Calculated properties

Q: What does PBEsol + dilute-defect thermodynamics give for Sc vacancy in ScSi [Cmcm] (remark: not checked against measurements)?
A: The effective defect formation energy in the stoichiometric compound at low temperature is 2.26 eV.

Q: What does RPBE + dilute-defect thermodynamics give for Al vacancy in Mo3Al [Pm-3n] (remark: not checked against measurements)?
A: The effective defect formation energy in the stoichiometric compound at low temperature is 2.97 eV.

Task: estimate the r2SCAN + dilute-defect thermodynamics result for Al on Ru's site in Ru2Al3 [I4/mmm] (remark: not checked against measurements).
Answer: effective defect formation energy in the stoichiometric compound at low temperature 1.78 eV

Q: What does r2SCAN + dilute-defect thermodynamics give for substitutional Ca (Ca_Al) in the off-centre configuration in CaAl4 [I4/mmm] (Al site, Wyckoff 4e) (remark: not checked against measurements; may depend on the cell's size)?
A: The effective defect formation energy in the stoichiometric compound at low temperature is 3.45 eV.

Task: estimate the RPBE + dilute-defect thermodynamics result for the Hf_i defect in HfAl3 [I4/mmm] (displacing one aluminum atom from its site, D022-type lattice) (remark: not checked against measurements; may not be converged with the cell's size).
Answer: effective defect formation energy in the stoichiometric compound at low temperature 2.00 eV

Task: estimate the r2SCAN + dilute-defect thermodynamics result for the Ni_Al defect in Al3Ni2 [P-3m1] (Al site, Wyckoff position 2d) (remark: not checked against measurements).
Answer: effective defect formation energy in the stoichiometric compound at low temperature 2.57 eV

Q: What does RPBE + dilute-defect thermodynamics give for the Mo_Al defect in Mo3Al8 [C2/m] (Al sublattice 4i, first neighbor Mo, first-neighbor distance 2.55 Å, cell choice β = 101°) (remark: not checked against measurements)?
A: The effective defect formation energy in the stoichiometric compound at low temperature is 1.92 eV.

Q: What does PBEsol + dilute-defect thermodynamics give for the Si_i defect in TiSi2 [Fddd] (a < b < c) (remark: not checked against measurements; a host atom left its site as it relaxed)?
A: The effective defect formation energy in the stoichiometric compound at low temperature is 2.53 eV.